| Compound | Symmetry | Theory | Result |
|---|---|---|---|
| BaRhSn | P4/nmm | r2SCAN | electrons per atom (filled shells, Ba 5p) 6.0; band centre from the Fermi level (filled shells, Ba 5p) -14.12 eV; electrons per atom (filled shells, Rh 4d) 8.5; band centre from the Fermi level (filled shells, Rh 4d) -2.48 eV; electrons per atom (filled shells, Sn 5s) 1.6; band centre from the Fermi level (filled shells, Sn 5s) -7.69 eV |
| (O2)PdF5 | P1 | HSE06 | calculated band gap 1.56 eV |